Computed values

Crystal; Symmetry; Method; V/N [Å³/atom]
ordered PbSnS₀.₅Te₁.₅; C2/m; r2SCAN; 31.5
hafnium zirconium gallium silicide (Hf₂Zr₂GaSi); C2; r2SCAN; 19.5
ordered RbLiZn₀.₅Cd₀.₅Se₂; C222; PBEsol; 24.9
cobalt nickel telluride (CoNiTe₄); C2/m; SevenNet-l3i5 (machine-learned potential); 23.3